First-principles data

Calculations on the band of the skeletal bend at CH bonded to two C and Hf (mixed with the bend of CH bonded to two C and Hf; skeletal bend at Hf bonded to six C and two O; the highest in wavenumber of 3 such; one mode per cell) at the reacting site after the step O-H* + Hf(MeCp)2Me(OMe) → O-Hf(MeCp)Me(OMe)* + MeCpH on alpha-cristobalite SiO2 (101) surface carrying 4.9 × 10¹⁴ single silanols/cm² (in-plane cell area of 1.6 nm²) with DFT-PBEsol (remark: not checked against measurements; the product may have lower forms) yield an infrared intensity (per cell, field normal to the surface) of 3.3 km/mol.